ordered Rb₁.₅KLi₀.₅Bi (#166) | TPSS (remark: doubtful: the gap is so narrow that the bands may be inverted) | electron band mass 0.09 m_e
Nb₅VW₄ (#123) | HISS | calculated bandgap energy 0.00 eV
Ge₂SbTe₄ (#12), (110) face, slab thickness = 3.9 Å | HSEsol | work function 4.83 eV
FeIr₄Zn, (110) thin film, roughly 8 angstroms thick | r2SCAN (remark: not the ground state; doubtful) | work function 5.15 eV
TiAl2 (I41/amd), Sb substituting for Ti, 1 in 8 | optB88-vdW (remark: doubtful: it includes the strain energy of another functional's geometry) | ΔE_sub 2.96 eV
Au₂HgSiSTe₂Se (#8) | PET-OMat-S (machine-learned potential) | V/N 28.9 Å³ per atom
ordered W₀.₅Mo₀.₅Se₂ (#160), neutral W antisite on the Mo site, 24-atom supercell, referenced to the pure elements | r2SCAN (remark: doubtful: it includes the strain energy of another functional's geometry) | formation energy 0.40 eV
Ca2AgN (Cmcm), (001) surface, 14.6 Å film | PBEsol | ⟨dNN⟩ 2.477 angstrom | film thickness measured between the outermost atomic centers 12.25 angstrom | minimum atomic pair distance r_min 2.336 angstrom
CoNb₃S₆ (#182) | PBEsol | density of states within about 0.4 eV of the Fermi energy 0.505 states/eV per atom
Ti₄Nb₄Ir (#139) | PBEsol | wavenumber of the lowest-lying optical phonon at the Brillouin zone centre (negative if imaginary) 80.41 cm^-1
La₂Y₂Sc₂O₉ (#8), neutral Y antisite on the La site (site 1 of 2), periodic cell with 30 atoms | HSE06 | calculated largest gap near EF 5.362 eV | calculated HOMO-LUMO gap 5.362 eV
YCu₂Si₂, (100) thin film, t ≈ 8 Å, outermost Cu atoms replaced with Au | r2SCAN | calculated bandgap energy 0.00 eV